Formula; Space group; System; Functional; Remark; VBM depth below vacuum [eV]
K2HgGeSe4(100); #121; 4.0 Å thick; BLYP; -; 4.8
cesium manganese vanadium chloride (CsMnVCl6); #149; (11-20) surface plane, 6.3 Å thick; DFT (r2SCAN); -; 6.3
gallium sulfide (Ga2S3); #8; (010) surface plane, 7.3 Å thick; DFT-PBEsol; doubtful: the cells may differ in a second way, such as a distortion that only some of them made, so their differences needn't come from the stated change; 6.3
tin germanide (SnGe2); #12; (100) surface plane, 6.3 Å layer with hydrogen surface passivation; DFT (r2SCAN); -; 4.8